Calculated properties

G0W0@ωB97X-D3(BJ)//ωB97X-D3(BJ) gives gaseous SnMeEt (name: ethyl(methyl)tin) (remark: not checked against measurements) a binding energy of occupied level 2 (counted from the highest, with levels of like energy grouped) of 9.5 eV, a binding energy of occupied level 3 (counted from the highest, with levels of like energy grouped) of 12.4 eV, a binding energy of occupied level 4 (counted from the highest, with levels of like energy grouped) of 12.7 eV, a binding energy of occupied level 5 (counted from the highest, with levels of like energy grouped) of 13.8 eV, a binding energy of occupied level 6 (counted from the highest, with levels of like energy grouped) of 14.9 eV and a binding energy of occupied level 7 (counted from the highest, with levels of like energy grouped) of 15.1 eV.